DFT results

We ran GGA-PBE on a neutral H interstitial in RbLuO2 (space group R-3m) (28-atom cell, from the pure elements) and found that its energy of formation is 2.38 eV.
When substitutional arsenic on the sulfur site in Al$_{4}$Se$_{3}$S (space group P3m1) (on 1 of 4 sublattice sites) is calculated with SevenNet-l3i5+D3(BJ) (machine-learned potential), the substitution energy is 2.05 eV.
We ran HSE06@PBE on a (111) film of Ag2O (about 8 Å thick, with S for the outermost O) and found that its EA is 4.21 eV.
When a neutral tungsten-site vacancy (site 2 of 2) in W-Ag compound W$_{3}$Ag (space group P2/m) (24 atoms per supercell) is calculated with GGA-PBE, the average outward displacement of the defect's nearest neighbors is -0.028 Å and the maximum host-atom displacement is 0.348 Å.